Task: estimate the HSE06 + spin-orbit coupling result for holes in Cu(NH3)2Br (C2/c).
Answer: Seebeck coefficient at 600 K (doping 1e+18 per cm³) 672 μV/K, Seebeck coefficient at 600 K (doping 1e+19 per cm³) 474 μV/K, Seebeck coefficient at 600 K (doping 1e+20 per cm³) 276 μV/K and Seebeck coefficient at 600 K (doping 1e+21 per cm³) 96 μV/K